Simulation summary

| Formula | Symmetry | Case | Functional | Remark | Result |
|---|---|---|---|---|---|
| MoTaSe4 | - | sheet | DFT-PBE | - | vacuum work function 4.9 eV |
| TiCoNiSi<sub>3</sub> | #160 | +2% biaxial strain parallel to (0001) | DFT-PBE | - | ε<sub>⊥</sub> (normal to the (0001) plane) -1.649 % |
| CsFeGaF<sub>6</sub> | #74 | - | DFT-r2SCAN | - | calculated band gap on the k-point mesh, which may exceed the true gap (0 if below 0.1 eV) 1.28 eV |
| Li<sub>6</sub>SiWTe<sub>8</sub> | #111 | - | PET-MAD-S 1.6 (machine-learned potential) | - | volume per atom 36 Å^3/atom |
| AgCuCl<sub>2</sub> | #156 | +2.4% biaxial strain parallel to (0001) | GFN1-xTB (tight binding) | - | lowest zone-center optical phonon frequency (negative if imaginary) 39.95 cm^-1 |
| ZrTi<sub>3</sub>O<sub>8</sub> | #71 | +1% biaxial strain parallel to (001) | GFN1-xTB (tight binding) | - | m<sub>h</sub>* (harmonic average over directions) 0.867 m₀; energy relative to the unstrained structure 2.265 meV/atom; half-trace of the in-plane stress tensor (compression negative) 3.661 GPa |
| trigonal GST147 | - | - | rev-vdW-DF2 | - | lowest zone-center optical phonon frequency (negative if imaginary) 15.46 cm^-1 |
| antifluorite K2PtCl6 | Fm-3m | - | RPBE | - | calculated energy band gap 1.8 eV |
| HfTi<sub>3</sub>Si<sub>4</sub> | #11 | P21/m configuration, 40% heteroatomic pairs | DFT-PBEsol | doubtful: it includes the strain energy of another functional's geometry | relative energy vs. the P21/m ordering with 30% heteroatomic pairs -1.412 meV/atom |
| Pb3SSe2 | P-3m1 | - | PBEsol+SOC | doubtful: it includes the strain energy of another functional's geometry | E<sub>f</sub> -0.3 eV/atom |
| Pb2ZrTiO6 | P4/mmm | - | AM05 | doubtful | m<sub>e</sub>* 0.74 m₀ |
| BiGa<sub>3</sub>N<sub>4</sub> | #6 | cell parameters taken from InGa<sub>3</sub>N<sub>4</sub> | DFT-PBE | - | nearest-neighbor distance averaged over all atoms 1.953 Å; mean distance d<sub>avg</sub> of the 4 nearest atoms from the Bi site 2.294 Å |